Computed values

Task: estimate the DFT-r2SCAN result for CuNiSc (Cmcm).
Answer: C11 190 GPa, C12 99.5 GPa, C13 115 GPa, C22 175 GPa, C23 86.5 GPa and C33 172 GPa

Q: What does DFT-r2SCAN give for YLa5N5 (C2/m)?
A: The C46 is 1.2 GPa.

Task: estimate the DFT-r2SCAN result for usovite (Al2MgCaBa2F14).
Answer: C46 -2.7 GPa

Q: What does r2SCAN+rVV10 give for AsS (Pbcn)?
A: The C44 is 5.9 GPa, the C55 is 36.2 GPa and the C66 is 13.3 GPa.

Q: What does DFT-r2SCAN give for PtCuTeO6 (C2/c)?
A: The C11 is 290 GPa, the C12 is 124 GPa, the C13 is 82.8 GPa, the C22 is 328 GPa, the C23 is 75.9 GPa and the C33 is 162 GPa.

Q: What does DFT-r2SCAN give for Cu2BiS3 (Fdd2)?
A: The C44 is 13.8 GPa, the C55 is 17.5 GPa and the C66 is 10.4 GPa.

Q: What does r2SCAN+rVV10 give for NH4InCl4 (I41/a)?
A: The C16 is -3.7 GPa.

Q: What does DFT-r2SCAN give for CaLa6Mg2 (C2/m)?
A: The C44 is 24.8 GPa, the C55 is 15.6 GPa, the C66 is 22.6 GPa, the C15 is -6.6 GPa, the C25 is 1.3 GPa and the C35 is 6.2 GPa.